formula	symmetry	case	theory	bulk modulus [GPa]
L10 NiPd	P4/mmm	1 + 1 superlattice	PET-OMat-S (machine-learned potential)	175